Computed values

We ran HSE06 on Ba2IrN2 (I4/mmm) and found that its calculated band gap is 0.00 eV.
We ran r²SCAN+U on KCu₂H₃Se₂O₁₀ (C2/m) and found that its calculated band gap is 2.17 eV.
When TiVGa₂ (P4/mmm) is calculated with r2SCAN, the calculated band gap is 0.00 eV.
We ran HSE06 on Sr2CeCu2S5 (C2/m) and found that its calculated band gap is 1.34 eV.
When TaRhPd₂ (P4/mmm) is calculated with r2SCAN, the calculated band gap is 0.00 eV.
We ran HSE06 on Ta₄CTe₅ (C2/m) and found that its calculated band gap is 0.00 eV.
When half-Heusler HfIrAs (F-43m) is calculated with HSE06, the calculated band gap is 0.15 eV.
When KCrV₂O₇ (P2/c) is calculated with HSE06, the calculated band gap is 3.10 eV.